Simulation summary

ωB97M-V//ωB97X-D3(BJ) gives an intermediate in the insertion reaction RhCl3 + SiH2 → Rh(SiH2Cl)Cl2 in the gas phase (2S+1 = 1, both reactant-side and product-side bonds present) (remark: not checked against measurements; a ground state's spin is unsure) a ΔH(298 K) relative to separated reactants of -404.3 kJ/mol.
HSE06 predicts that substitutional C_O in the a-Al2O3-based stack between Mo(110) electrodes, O excess 6.2 nm⁻² (in the a-Al2O3 dielectric, 8.9 Å from the terminating plane of the electrode at interface 1, first shell of 3 Al, density per area 8.9×10¹³ cm⁻²) (remark: one site in one model) has a formal charge state of the defect at the electrode's EF of -1 e, a defect-induced gain in Bader electrons of the electrode of -0.46, a shortest interatomic distance from the C atom to a bonded neighbor, Al of 1.84 Å and a QTAIM atomic charge of C of -2.28 e.
r2SCAN+rVV10 predicts that the reaction RuCpEt(CO)2 → C9H9O2Ru* + H* (by C-H scission; RuCpEt(CO)2 = dicarbonyl(cyclopentadienyl)(ethyl)ruthenium) on Ru (0001), bare (cell footprint 1.01 nm²) has a q_Bader of the reacting C atom at the transition state of -0.23 e and a q_Bader of the reacting H atom at the transition state of 0.00 e.
B3LYP-D4/C-PCM predicts that the first transition state in the aqueous cleavage of the Si-O bond of SiF2-O in the ring SiF2O(SiH2O)3 (a cluster model of SiO2) by HF (3 further explicit waters, etchant at 1 mol/L, associative path; at this point: Si-F forms and H transfer) has a d(Si–O) for the bond to the leaving group of 1.611 Å, an imaginary-mode frequency νi (magnitude) of 169 cm-1, a r(Si–F, forming) of 2.346 Å and a forming bond–leaving group bond angle of 79 deg.